{"compound": "4H-SiC", "system": "Si-site Cr, 4H, Si(h) site, neutral charge state, 2 unpaired electrons", "method": "HSE06 (partly with r2SCAN force constants) + T-matrix", "remark": "not checked against measurements; leaves out scattering by the defect's spin or reorientation; from a small supercell, whose images affect the defect strongly", "first (lowest) phonon-scattering resonance frequency, from phase shifts, whether sharp or broad [THz]": 7.1}